{"compound": "Ge2MoO6", "space_group": "Pbcn", "method": "r²SCAN+U", "modulus of elasticity in shear [GPa]": 126, "Young's modulus (Y) [GPa]": 325}
{"compound": "Na1 Sc2 Sr1 Zn6", "space_group": "R3m", "method": "r²SCAN+rVV10", "modulus of elasticity in shear [GPa]": 21, "Young's modulus (Y) [GPa]": 52}
{"compound": "Ba1 Tm63", "space_group": "Fm-3m", "method": "DFT (PBEsol)", "modulus of elasticity in shear [GPa]": 29, "Young's modulus (Y) [GPa]": 72}
{"compound": "ordered ZrGe0.5Si0.5Te", "space_group": "P-4m2", "method": "DFT (r2SCAN)", "modulus of elasticity in shear [GPa]": 35, "Young's modulus (Y) [GPa]": 81}
{"compound": "Dy5Mo(BO3)6", "space_group": "P-1", "method": "DFT (r2SCAN)", "modulus of elasticity in shear [GPa]": 59, "Young's modulus (Y) [GPa]": 158}
{"compound": "WReSi4", "space_group": "Cmmm", "method": "DFT (r2SCAN)", "modulus of elasticity in shear [GPa]": 173, "Young's modulus (Y) [GPa]": 418}
{"compound": "BaLaAuZnSi2", "space_group": "P3m1", "method": "DFT (r2SCAN)", "modulus of elasticity in shear [GPa]": 37, "Young's modulus (Y) [GPa]": 94}
{"compound": "O8 Ti3 Zn2", "space_group": "P63mc", "method": "DFT (r2SCAN)", "modulus of elasticity in shear [GPa]": 56, "Young's modulus (Y) [GPa]": 152}
{"compound": "Cd1 Mg1 Rh1", "space_group": "Cmcm", "method": "DFT (LDA)", "modulus of elasticity in shear [GPa]": 49, "Young's modulus (Y) [GPa]": 128}
{"compound": "Li2Mn2O7", "space_group": "C2/c", "method": "r²SCAN+rVV10", "modulus of elasticity in shear [GPa]": 20, "Young's modulus (Y) [GPa]": 51}
{"compound": "Al2 Li1 Mg1", "space_group": "I4/mmm", "method": "DFT (r2SCAN)", "modulus of elasticity in shear [GPa]": 36, "Young's modulus (Y) [GPa]": 88}
{"compound": "Cs2 Mg2 O12 Rh1 Sb3", "space_group": "P-4", "method": "DFT (PBEsol)", "modulus of elasticity in shear [GPa]": 31, "Young's modulus (Y) [GPa]": 81}